Calculated properties

Q: What does r²SCAN give for a Ga atom (bonded to 4 O at 1.85 to 1.87 Å) in a-InGaZnO$_{4}$ obtained at a quenching rate of 3 K ps⁻¹ (defect-free, quenched sample 8) (remark: such values missed their lab check; a learned potential made the glass)?
A: The quadrupole coupling C_Q of ⁷¹Ga is 9.7 MHz and the field-gradient asymmetry η is 0.66.